First-principles data

## Sc$_5$GeTe$_5$ (C2/m)
r²SCAN+rVV10 results
N(E$_F$) including spin-orbit coupling: 0.27 per eV per atom

## ReO2Cl3 (Pnnm)
HSE06 results
computed VBM–CBM gap: 3.11 eV

## TaFeNiIr (Pmmm)
r²SCAN results
interband imaginary permittivity ε″ at 3 eV: 26
interband imaginary permittivity ε″ at 5 eV: 10

## MnCo$_2$GaN (P4/mmm)
r²SCAN results
interband imaginary permittivity ε″ at 3 eV: 14
interband imaginary permittivity ε″ at 5 eV: 12